Calculated properties

Task: estimate the PET-OMAD-S (machine-learned potential) result for InCdBiBr4Cl2 in C2.
Answer: bulk modulus 18 GPa

Task: estimate the DFT (PBEsol) result for NbWMoSi6 in Fmm2.
Answer: bulk modulus 210 GPa

Task: estimate the MACE-MPA-0 (machine-learned potential) result for Ca6Al2O in C2/m.
Answer: bulk modulus 33 GPa

Q: What does PET-OMat-S (machine-learned potential) give for Hf3ZnAl3Si2 in P-62m?
A: The bulk modulus is 126 GPa.

Q: What does DFT (PBEsol) give for CdHfSb in P4/nmm?
A: The bulk modulus is 84 GPa.

Task: estimate the DFT-LDA result for Hf3ZrC in Pm-3m.
Answer: bulk modulus 155 GPa

Q: What does MACE-MPA-0 (machine-learned potential) give for ZnPdCuSn in I-4m2?
A: The bulk modulus is 104 GPa.

Q: What does DFT (PBEsol) give for LaZn2AlGe in Imm2?
A: The bulk modulus is 83 GPa.

Task: estimate the DFT (PBEsol) result for anatase titania in I4_1/amd.
Answer: bulk modulus 190 GPa
In the lab, it shows a bulk modulus of 183 GPa (anatase).

Task: estimate the PET-OMat-S (machine-learned potential) result for Nb6TiPt in Pm-3.
Answer: bulk modulus 165 GPa

Q: What does PET-OMAD-S (machine-learned potential) give for Ir3Ga2Al in P4/mmm?
A: The bulk modulus is 224 GPa.

Task: estimate the DFT (PBEsol) result for LuCN2F in Cmcm.
Answer: bulk modulus 97 GPa

Task: estimate the PET-OMat-S (machine-learned potential) result for YCu4Al2 in I4/mmm.
Answer: bulk modulus 106 GPa

Q: What does PET-OMAD-S (machine-learned potential) give for Ti3NbC2N2 in P4mm?
A: The bulk modulus is 261 GPa.

Task: estimate the MACE-MPA-0 (machine-learned potential) result for TaVNi2Al2 in P-4m2.
Answer: bulk modulus 141 GPa

Task: estimate the MACE-MPA-0 (machine-learned potential) result for Pt5Cu in Cmmm.
Answer: bulk modulus 234 GPa